First-principles data

Mo₆VTa (No. 123), neutral vanadium on the Mo site (site 2 of 3), 32-atom supercell, elemental reference states by optB88-vdW (remark: doubtful: it includes the strain energy of another functional's geometry) → energy of formation -0.16 eV
Ni₃Sc₂Si (No. 194), neutral Ni monovacancy, 36-atom supercell, elemental reference states by PBEsol → energy of formation 2.53 eV